Simulation summary

Q: What does DFT (LDA) give for MgZn<sub>3</sub>S<sub>4</sub> [Pmm2] ((001) biaxial strain, ε = +2%)?
A: The V/N is 20.0 Å3/atom.

Task: estimate the DFT (r2SCAN) result for LaFe<sub>2</sub>P<sub>2</sub> [I4/mmm] (remark: doubtful: it includes the strain energy of another functional's geometry).
Answer: enthalpy of formation -0.85 eV per atom

Q: What does SevenNet-0 (machine-learned potential) give for GeSi<sub>2</sub> [P-3m1] ((0001) biaxial strain, ε = -2%) (remark: without LO-TO splitting)?
A: The maximum zone-center phonon frequency (no LO-TO splitting) is 402 cm⁻¹.

Q: What does DFT-PBE give for RhPt<sub>2</sub>Pd<sub>2</sub>Au<sub>3</sub> [P2/m]?
A: The shortest Au–X distance (X in the first shell) is 2.808 Å and the first-shell Au bond distance (max.) is 2.917 Å.

Q: What does DFT-PBE give for TiTa<sub>2</sub>NbO<sub>8</sub> [Cmmm]?
A: The enthalpy of formation is -2.71 eV per atom.

Q: What does DFT (LDA) give for selenium (Se) [P3<sub>1</sub>21]?
A: The min. optical phonon freq. at Γ (imag. as negative) is 136.5 cm⁻¹.

Q: What does vdW-DF-C09 give for 1T-hafnium diselenide [P-3m1]?
A: The min. optical phonon freq. at Γ (imag. as negative) is 100.3 cm⁻¹.

Q: What does DFT (r2SCAN) give for YSiGeNbS8 [I-4m2]?
A: The enthalpy of formation is -0.96 eV per atom.

Q: What does DFT-PBE give for phenacite-type germanium nitride (uniaxial strain ∥ [0001]: +1.6%, transverse dimensions constant)?
A: The ⟨d<sub>NN</sub>⟩ is 1.862 Å, the shortest N–X distance (X in the first shell) is 1.856 Å and the first-shell N bond distance (max.) is 1.872 Å.

Q: What does DFT (LDA) give for Hf<sub>3</sub>ZrO<sub>8</sub> [P-4m2] ((001) biaxial strain, ε = -2.4%)?
A: The m<sub>e</sub>* is 0.99 m_e.

Task: estimate the PBE+U result for EuPt<sub>5</sub>Bi [R-3].
Answer: enthalpy of formation -0.47 eV per atom

Task: estimate the DFT (LDA) result for Ir<sub>3</sub>Co<sub>7</sub> [P3m1] (P = 10 GPa).
Answer: total magnetic moment per atom 1.06 μB per atom